First-principles data

Q: What does DFT (PBEsol) give for A15 Zr3Au in Pm-3n?
A: The density of states within about 0.4 eV of the Fermi level is 1.020 states/eV per atom.

Q: What does DFT (LDA) give for a sheet of CuAs2Se in P3m1 (1 layer)?
A: The cleavage energy is 0.78 J/m2.

Task: estimate the hybrid DFT (HSE06) result for a Lu atom occupying a Bi lattice site in α-bismuth ferrite (1 of 8 replaced).
Answer: substitution energy -6.02 eV

Task: estimate the ωB97X result for a Ti atom occupying a Sn lattice site in stannite-type CZTS (1 of 5 replaced).
Answer: calculated widest gap near the Fermi level 6.188 eV and calculated gap between filled and empty levels 6.188 eV

Task: estimate the DFT (PBEsol) result for neutral antisite Y on the Sc sublattice in rhombohedral Sc2YN in R-3m (supercell size: 36 atoms, reference: pure elements).
Answer: formation energy 0.33 eV

Q: What does PET-OMat-S (machine-learned potential) give for monoclinic InZr4Hf in P2/m?
A: The volume is 22.7 Å³/atom.

Task: estimate the DFT (r2SCAN) result for Si substituting for Al (site 2 of 2) in NbPt12Al3 in P4/mmm (1 in 6).
Answer: density of states within about 0.4 eV of the Fermi level 0.429 states/eV per atom

Task: estimate the DFT (r2SCAN) result for a Nb atom occupying a Ta lattice site in tetragonal MnMoTa2 in P4/mmm (1 of 16 replaced).
Answer: substitution energy 0.20 eV

Q: What does HISS give for monoclinic CoBaTe2O8 in C2/m?
A: The largest spin moment on one atom is 2.680 μB.

Task: estimate the PET-OMat-S (machine-learned potential) result for Sc substituting for Ca in Ca2YPt9 in C2/m (1 in 6).
Answer: substitution energy -0.04 eV

Task: estimate the DFT (PBEsol) result for monoclinic MgCa3O12 in C2.
Answer: formation energy -1.45 eV/atom

Q: What does M08-HX give for monoclinic Pb6S2SeTe3 in C2/m?
A: The calculated widest gap near the Fermi level is 3.655 eV and the calculated gap between filled and empty levels is 3.655 eV.

Q: What does r²SCAN+rVV10 give for the (100) surface of MgZnSe2 in Pna21 (10.6 Å film)?
A: The calculated band gap is 2.76 eV.

Task: estimate the r²SCAN+D3(BJ) result for neutral antisite Sn on the Se sublattice (site 1 of 8) in trigonal Pt3Sn2S2Se8 in P3m1 (supercell size: 45 atoms, reference: pure elements).
Answer: formation energy 1.61 eV

Q: What does hybrid DFT (HSE06) give for the (100) surface plane of orthorhombic AlAuLa in Imm2 (4.6 Å slab)?
A: The calculated band gap is 0.00 eV.

Task: estimate the DFT (PBEsol) result for the (010) surface plane of orthorhombic SnPb4Se2Te3 in Imm2 (12.6 Å slab).
Answer: calculated band gap 0.71 eV

Task: estimate the rev-vdW-DF2 result for monoclinic Sn2MoHfSe8 in C2/m.
Answer: magnetic moment 0.05 μB/atom

Q: What does SCAN give for a sheet of HfTeHI in R3m (2 layers) (remark: doubtful)?
A: The electron affinity is 2.44 eV.

Q: What does BLYP give for the (110) surface plane of cubic SnCuPdSc in F-43m (4.5 Å slab) (remark: doubtful: it includes the strain energy of another functional's geometry)?
A: The surface energy is 0.84 J/m2.

Task: estimate the rVV10 result for Cu substituting for Ni in NiGe in P4/nmm (1 in 16).
Answer: density of states within about 0.4 eV of the Fermi level 0.384 states/eV per atom

Q: What does EV93 give for Mg2VI6 in C2/m (remark: doubtful)?
A: The electron effective mass is 2.14 m_e.

Q: What does MVS give for monoclinic Al8Ni3 in C2/m?
A: The density of states within about 0.4 eV of the Fermi level is 0.465 states/eV per atom.

Task: estimate the r²SCAN+D3(BJ)-ATM result for a neutral Be monovacancy in CsCl-type TiBe (64-atom host supercell, Be-rich regime).
Answer: formation energy 1.88 eV

Q: What does hybrid DFT (HSE06) give for trigonal HgCd2SSe2 in P3m1?
A: The electron effective mass is 0.08 m_e.

Task: estimate the DFT (PBEsol) result for a slab model of the (100) surface of InAg5Sr (thickness ≈ 7 Å, Au substituted for the outermost Ag).
Answer: work function 4.33 eV

Q: What does HISS give for the (001) surface plane of monoclinic Ni2Pt2CoMn in P2/m (12.7 Å slab) (remark: doubtful: it includes the strain energy of another functional's geometry)?
A: The surface energy is 1.36 J/m2.

Q: What does DFT (r2SCAN) give for monoclinic Sn2Cd2P3Sb in C2?
A: The mean distance from Sn to its 4 nearest neighbours is 2.602 Å.

Task: estimate the DFT (r2SCAN) result for monoclinic Mo2ReMnNb8 in C2/m.
Answer: volume 16.7 Å³/atom

Task: estimate the SOGGA11 result for neutral antisite Mn on the Ni sublattice (site 2 of 5) in tetragonal Ni14MnAs in P4/mmm (supercell size: 32 atoms, reference: pure elements) (remark: doubtful: it includes the strain energy of another functional's geometry).
Answer: formation energy -0.13 eV

Task: estimate the DFT (LDA) result for the (11-20) surface plane of hexagonal RhSrAs in P6_3/mmc (4.2 Å slab).
Answer: work function 3.13 eV

Q: What does BEEF-vdW give for a Br atom occupying an I lattice site in monoclinic Cd2P3I in C2/c (1 of 6 replaced)?
A: The substitution energy is -0.46 eV.

Task: estimate the DFT (PBEsol) result for tetragonal AlPt2MgBa in I-4m2 (remark: without LO-TO splitting).
Answer: highest zone-center phonon 295 cm-1